Computed values

1. Nb₅Cr₄Al (space group P4/mmm, #123): hybrid DFT (HSE06) electronic DOS in a window of about ±0.2 eV centered on the Fermi energy 0.553 states/eV per atom
2. Ti₂NbSi₆ (space group C222, #21), substitutional bismuth on the silicon site (14-fold site), substituted fraction x = 1/24: DFT (PBEsol) electronic DOS in a window of about ±0.4 eV centered on the Fermi energy 0.320 states/eV per atom
3. Hf4GeC2Bi (space group P-6m2): DFT (PBEsol) atomic volume 16.6 Å³ per atom
4. Ru₂NiCu (110) surface (space group P4/mmm, #123), film 5.4 angstroms in thickness: r²SCAN+rVV10 electronic DOS in a window of about ±0.2 eV centered on the Fermi energy 1.484 states/eV per atom